DFT results

tetragonal CsAgBr$_{2}$Cl (space group I4/mmm, #139), Se$_{Cl}$, 1 in every 6 substituted / DFT (PBEsol) (remark: doubtful: the moment doesn't fit the electron count, so bands are partly filled on this k-mesh) / net spin magnetic moment per cell 0.758 μB / maximum site-projected spin moment 0.233 μB
CoOsF6 (space group R-3), Cr substituting for Co, 1 in 4 / r2SCAN+rVV10 / net spin magnetic moment per cell 19 μB / maximum site-projected spin moment 2.700 μB
monoclinic K$_{3}$AlO$_{3}$ (space group C2/m, #12), neutral V$_{K}$ (site 2 of 3), 28 atoms/cell / PBEsol+D3 / net spin magnetic moment per cell 1 μB / maximum site-projected spin moment 0.174 μB
ReO3-type tungsten trioxide, Cu$_{W}$, 1 in every 8 substituted / PBEsol+SOC (remark: doubtful: the moment doesn't fit the electron count, so bands are partly filled on this k-mesh) / net spin magnetic moment per cell 1.815 μB / maximum site-projected spin moment 0.122 μB / largest absolute orbital contribution to an atom's magnetic moment 0.005 μB
monoclinic HgZn$_{2}$S$_{3}$ (space group Cm, #8), Sb$_{S}$ (next to 2 Hg and 2 Zn), 1 in every 15 substituted / DFT-LDA (remark: doubtful: the moment doesn't fit the electron count, so bands are partly filled on this k-mesh) / net spin magnetic moment per cell 0.828 μB / maximum site-projected spin moment 0.293 μB
ScMnO3 (space group P21/c), S substituting for O (site 1 of 3), 1 in 24 / MS-B86bl (remark: not the ground state) / net spin magnetic moment per cell 32 μB / maximum site-projected spin moment 3.701 μB
orthorhombic Na$_{2}$NiO$_{2}$ (space group Cmc2$_{1}$, #36), neutral V$_{Ni}$, 30 atoms/cell / MVS / net spin magnetic moment per cell 2.014 μB / maximum site-projected spin moment 0.512 μB
trigonal CsKSeF$_{6}$ (space group P312, #149), neutral K$_{i}$, 27 atoms/cell / PBEsol+D3 / net spin magnetic moment per cell 1 μB / maximum site-projected spin moment 0.180 μB
scheelite-type barium tungstate, Na$_{Ba}$, 1 in every 8 substituted / BEEF-vdW / net spin magnetic moment per cell 0.997 μB / maximum site-projected spin moment 0.059 μB
juangodoyite Na$_{2}$CuC$_{2}$O$_{6}$, Pb$_{Na}$, 1 in every 8 substituted / r2SCAN+rVV10 / net spin magnetic moment per cell 3 μB / maximum site-projected spin moment 0.619 μB
Ga7AlSe5S3 (space group P3m1), Ge substituting for Ga (site 4 of 7), 1 in 21 / r2SCAN+D3(BJ) (remark: doubtful) / net spin magnetic moment per cell 0.250 μB / maximum site-projected spin moment 0.051 μB
tetragonal Co$_{4}$Pt$_{5}$Zn (space group P4/mmm, #123), Fe$_{Pt}$ (site 1 of 3), 10% Fe-doped / DFT (PBEsol) (remark: doubtful: differences from other cells or methods may come from unequal k-meshes, smearings or other settings) / net spin magnetic moment per cell 19.82 μB
tetragonal Pd$_{6}$AuAg (space group P4/mmm, #123), Ni$_{Pd}$ (next to 4 Ag and 8 Pd), 1 in every 24 substituted / DFT (PBEsol) (remark: doubtful) / net spin magnetic moment per cell 2.004 μB
MgO2 (space group Pa-3), Br substituting for O, 1 in 32 / SOGGA / net spin magnetic moment per cell 1 μB / maximum site-projected spin moment 0.463 μB
hexagonal Sr$_{3}$MnN$_{3}$ (space group P6$_{3}$/m, #176), P$_{N}$, 1 in every 12 substituted / HSEsol / net spin magnetic moment per cell 8 μB / maximum site-projected spin moment 1.944 μB
trigonal BaPb$_{2}$S$_{3}$ (space group P-3m1, #164), neutral Pb$_{S}$ (next to 6 Pb), 24 atoms/cell / optB86b-vdW (remark: doubtful: the moment doesn't fit the electron count, so bands are partly filled on this k-mesh) / net spin magnetic moment per cell 1.744 μB / maximum site-projected spin moment 0.569 μB
rhombohedral Na$_{2}$LaO$_{6}$I (space group R-3, #148), Cl$_{O}$, 1 in every 18 substituted / r2SCAN meta-GGA / net spin magnetic moment per cell 1 μB / maximum site-projected spin moment 0.162 μB
trigonal TiPtSTe$_{3}$ (space group P3m1, #156), neutral Pt$_{Ti}$, 24 atoms/cell / r2SCAN+rVV10 (remark: doubtful) / net spin magnetic moment per cell 0.514 μB
tetragonal potassium niobate (KNbO$_{3}$) (space group P4mm, #99), Cr$_{Nb}$, 16.7% Cr-doped / DFT (PBEsol) / net spin magnetic moment per cell 1 μB / maximum site-projected spin moment 0.890 μB
chalcopyrite copper gallium sulfide, Sb$_{S}$, 1 in every 16 substituted / AM05 (remark: doubtful) / net spin magnetic moment per cell 0.066 μB / maximum site-projected spin moment 0.023 μB
half-Heusler TiPtGe, vanadium-for-Ti substitution, 1 in every 8 substituted / r2SCAN meta-GGA / net spin magnetic moment per cell 1 μB / maximum site-projected spin moment 1.507 μB
tetragonal Ga$_{2}$S$_{2}$Te (space group I4$_{1}$md, #109), As$_{S}$, 1 in every 12 substituted / DFT (PBEsol) (remark: doubtful) / net spin magnetic moment per cell 0.317 μB / maximum site-projected spin moment 0.053 μB
CrOF3 (space group P41), Mn substituting for Cr, 1 in 8 / optB88-vdW+U / net spin magnetic moment per cell 8.999 μB / maximum site-projected spin moment 2.623 μB
chalcopyrite copper gallium diselenide, Ti$_{Cu}$, 1 in every 8 substituted / vdW-DF2 (remark: doubtful: the moment doesn't fit the electron count, so bands are partly filled on this k-mesh) / net spin magnetic moment per cell 2.165 μB / maximum site-projected spin moment 1.582 μB
triclinic Pt$_{3}$SnSeS$_{7}$ (space group P1, #1), N$_{S}$ (site 2 of 7), 1 in every 28 substituted / r2SCAN+D3(BJ)-ATM / net spin magnetic moment per cell 1 μB / maximum site-projected spin moment 0.720 μB
Li2GeF6 (space group P42/mnm), Pb substituting for Li, 1 in 8 / vdW-DF-cx / net spin magnetic moment per cell 1 μB / maximum site-projected spin moment 0.457 μB
rhombohedral gallium(II) sulfide (GaS) (space group R-3m, #166), Li$_{S}$, 1 in every 14 substituted / rev-vdW-DF2 (remark: doubtful: the moment doesn't fit the electron count, so bands are partly filled on this k-mesh) / net spin magnetic moment per cell 0.777 μB / maximum site-projected spin moment 0.071 μB
monoclinic Tl$_{2}$ZrBr$_{6}$ (space group C2/m, #12), Pb$_{Tl}$, 1 in every 8 substituted / r2SCAN+rVV10 / net spin magnetic moment per cell 1 μB / maximum site-projected spin moment 0.520 μB
monoclinic HgC$_{4}$N$_{2}$H$_{4}$Br$_{2}$ (space group C2/m, #12), neutral V$_{N}$, 26 atoms/cell / DFT-LDA / net spin magnetic moment per cell 0.996 μB / maximum site-projected spin moment 0.204 μB
BaPt (space group P63/mmc), Al substituting for Pt, 6.25% Al / HSE06 hybrid DFT (remark: doubtful: the k-mesh, or the interpolation on it, may be too coarse) / net spin magnetic moment per cell 0.000 μB / maximum site-projected spin moment 0.000 μB
cubic Fr$_{2}$KRuF$_{6}$ (space group Fm-3m, #225), neutral Ru$_{i}$, 30 atoms/cell / HSE06 hybrid DFT / net spin magnetic moment per cell 5 μB / maximum site-projected spin moment 2.357 μB
KLiSO4 (space group P63), neutral Li vacancy, 42-atom cell / vdW-DF-C09 / net spin magnetic moment per cell 0.991 μB / maximum site-projected spin moment 0.095 μB